Calculations on substitutional Pd on the Al site in CsCl-type ScAl (sublattice concentration 1/16) with r2SCAN+SOC (remark: doubtful: it includes the strain energy of another functional's geometry) yield a substitution energy of -0.66 eV.
With PET-MAD-S 1.6 (machine-learned potential), we obtain for substitutional B on the C site (site 5 of 5) in Sn6C5Ge (#156) (sublattice concentration 1/15) (remark: doubtful: it includes the strain energy of another functional's geometry) a substitution energy of -0.02 eV.
With PET-OMat-S (machine-learned potential), we obtain for substitutional Sb on the Si site (site 3 of 3) in Sn2GeSi5 (#35) (sublattice concentration 1/20) a substitution energy of 0.43 eV.
Calculations on substitutional Cl on the O site (site 6 of 9) in rhombohedral alite (tricalcium silicate) (sublattice concentration 1/15) with LDA (remark: doubtful: it includes the strain energy of another functional's geometry) yield a substitution energy of 5.12 eV.
With PBE, we obtain for substitutional Au on the Ni site in RuNiAl2 (#225) (sublattice concentration 1/8) a substitution energy of 1.09 eV.
With MACE-MPA-0 (machine-learned potential), we obtain for substitutional O on the N site (site 1 of 3) in Hf6CN5 (#164) (sublattice concentration 1/15) a substitution energy of -1.42 eV.
Calculations on substitutional Ti on the Ta site in Ta2VC3 (#12) (sublattice concentration 1/10) with r2SCAN yield a substitution energy of -0.94 eV.
Calculations on substitutional Ga on the Si site (site 2 of 3) in SiO2 (silica) (#5) (sublattice concentration 1/8) with PBE yield a substitution energy of 5.73 eV.
With PBE, we obtain for substitutional vanadium on the Mo site in NbMoSe2Te2 (#156) (sublattice concentration 1/4) (remark: doubtful: it includes the strain energy of another functional's geometry) a substitution energy of -0.10 eV.
With PW91, we obtain for Cl substituting for Te in Cd3ZnTe4 (P-43m) (1 in 16) (remark: doubtful: it includes the strain energy of another functional's geometry) a substitution energy of 0.19 eV.
With PBEsol, we obtain for substitutional O on the S site in ZrSiS (zirconium silicon sulfide) (#129) (sublattice concentration 1/8) a substitution energy of -0.89 eV.
With PET-OMat-S (machine-learned potential), we obtain for substitutional vanadium on the W site in Mo2WS5Se (#156) (sublattice concentration 1/4) (remark: doubtful: it includes the strain energy of another functional's geometry) a substitution energy of -0.30 eV.
With MS2, we obtain for Br substituting for S in Hf2S (P63/mmc) (1 in 8) (remark: doubtful: it includes the strain energy of another functional's geometry) a substitution energy of 2.65 eV.
With PBE, we obtain for substitutional In on the Al site (site 3 of 5) in WMoAl10 (#149) (sublattice concentration 1/30) a substitution energy of 1.28 eV.
Calculations on substitutional Cl on the Se site (3-fold site) in BiSbSeTe2 (#8) (sublattice concentration 1/6) with PBEsol+D3(BJ) (remark: doubtful: it includes the strain energy of another functional's geometry) yield a substitution energy of -0.39 eV.
Calculations on substitutional I on the Se site in HfTiSe2Te2 (#10) (sublattice concentration 1/8) with MACE-MPA-0 (machine-learned potential) (remark: doubtful: it includes the strain energy of another functional's geometry) yield a substitution energy of 0.24 eV.
Calculations on substitutional In on the Zn site (site 3 of 3) in MgZnO2 (#5) (sublattice concentration 1/9) with PBEsol yield a substitution energy of 1.05 eV.
Calculations on substitutional Cl on the Se site in Cd4S2TeSe (#25) (sublattice concentration 1/4) with PET-OMat-S (machine-learned potential) yield a substitution energy of -0.27 eV.
Calculations on substitutional O on the N site (next to 3 Mg and 1 Sn) in MgSnN2 (magnesium tin nitride) (#160) (sublattice concentration 1/14) with SevenNet-0 (machine-learned potential) yield a substitution energy of -3.96 eV.
With PET-OMAD-S (machine-learned potential), we obtain for substitutional As on the Bi site in PdBi (#194) (sublattice concentration 1/16) a substitution energy of 0.27 eV.
With r2SCAN, we obtain for substitutional Sb on the Ta site in TiTaNb2N4 (#156) (sublattice concentration 1/4) (remark: doubtful) a substitution energy of 6.70 eV.
Calculations on N substituting for C in rock-salt ZrC (Fm-3m) (1 in 16) with MACE-MPA-0 (machine-learned potential) yield a substitution energy of -2.02 eV.
With SevenNet-0 (machine-learned potential), we obtain for substitutional Ge on the Ga site in Sc2InGaO6 (#146) (sublattice concentration 1/4) a substitution energy of 1.08 eV.
Calculations on substitutional Ge on the As site in a sheet of BAs (boron arsenide) (sublattice concentration 1/16) with r2SCAN (remark: doubtful: it includes the strain energy of another functional's geometry) yield a substitution energy of 1.26 eV.